* InGa2P3 (P3m1, No. 156), neutral phosphorus vacancy (next to 1 Ga and 3 In), supercell size: 24 atoms: PBE0 (remark: doubtful) total spin magnetic moment of the cell 0.500 μB, max. atomic spin moment ms 0.066 μB